Nb$_2$Ti$_3$Mn (R-3m) by HSEsol (remark: without LO-TO splitting) -> highest phonon wavenumber at q = 0 (without LO–TO splitting) 341 cm-1
Ta2NbMoP4 (Pmm2) by MACE-MPA-0 (machine-learned potential) (remark: without LO-TO splitting) -> highest phonon wavenumber at q = 0 (without LO–TO splitting) 263 cm-1
MnAu2Ga (Fm-3m) by HSEsol (remark: without LO-TO splitting) -> highest phonon wavenumber at q = 0 (without LO–TO splitting) 179 cm-1
wurtzite beryllia (P6$_3$mc), sheared by +1.8% between the [0001] and [1-100] axes by DFT-r2SCAN (remark: without LO-TO splitting) -> highest phonon wavenumber at q = 0 (without LO–TO splitting) 891 cm-1 [measured: unstrained BeO (bromellite, P63mc): highest zone-centre phonon 1097 cm⁻¹ (Raman)]
PbSnAs$_2$ (I-42d) by DFT (LDA) (remark: without LO-TO splitting) -> highest phonon wavenumber at q = 0 (without LO–TO splitting) 220 cm-1
CdZn4Al2 (C2/m) by PET-OMAD-S (machine-learned potential) (remark: without LO-TO splitting) -> highest phonon wavenumber at q = 0 (without LO–TO splitting) 381 cm-1
AgCuZnSiSe$_4$ (I-4), (100)-plane biaxial strain: -1% by PET-MAD-S 1.6 (machine-learned potential) (remark: without LO-TO splitting) -> highest phonon wavenumber at q = 0 (without LO–TO splitting) 391 cm-1
AlSeI (C2/m) by SevenNet-l3i5+D3(BJ) (machine-learned potential) (remark: without LO-TO splitting) -> highest phonon wavenumber at q = 0 (without LO–TO splitting) 416 cm-1
Eu2FeH6 (Fm-3m), +1% biaxial strain in the (001) plane by DFT-r2SCAN (remark: without LO-TO splitting) -> highest phonon wavenumber at q = 0 (without LO–TO splitting) 1614 cm-1
Nb$_2$MoZn (P4/mmm), uniaxially strained by -2.25% along [110], zero transverse strain by DFT-r2SCAN (remark: without LO-TO splitting) -> highest phonon wavenumber at q = 0 (without LO–TO splitting) 261 cm-1
Au$_4$Cr (I4/m) by SevenNet-l3i5 (machine-learned potential) (remark: not the ground state; without LO-TO splitting) -> highest phonon wavenumber at q = 0 (without LO–TO splitting) 136 cm-1
Ag$_2$HgGeS$_2$Te$_2$ (C2) by MACE-MPA-0 (machine-learned potential) (remark: without LO-TO splitting) -> highest phonon wavenumber at q = 0 (without LO–TO splitting) 300 cm-1
BaMgAg$_2$V$_2$O$_8$ (P-3) by HSE12s (remark: without LO-TO splitting) -> highest phonon wavenumber at q = 0 (without LO–TO splitting) 938 cm-1
ZrSHCl (R3m), +2.4% strain applied along the [1-100] axis by r2SCAN+D3(BJ) (remark: without LO-TO splitting) -> highest phonon wavenumber at q = 0 (without LO–TO splitting) 1344 cm-1
BaSrTe2 (P4/mmm), at 3 GPa by DFT-r2SCAN (remark: without LO-TO splitting) -> highest phonon wavenumber at q = 0 (without LO–TO splitting) 138 cm-1
HfGeO$_4$ (hafnium germanate) (C2/m) by DFT-PBEsol (remark: without LO-TO splitting) -> highest phonon wavenumber at q = 0 (without LO–TO splitting) 909 cm-1